First-principles data

MnIrO4 [Cmmm] was studied in r2SCAN+U, where its cell volume per atom equals 10 Å^3/atom. Within r2SCAN+rVV10, orthorhombic TiVSe2I2 [No. 44] is found to have a cell volume per atom of 26 Å^3/atom. Mg2RhAu6 [C2/m] was studied in r2SCAN, where its cell volume per atom equals 17 Å^3/atom. Within r2SCAN, tetragonal intermetallic Ba2Ni4Ga3Sn [No. 115] is found to have a cell volume per atom of 20 Å^3/atom.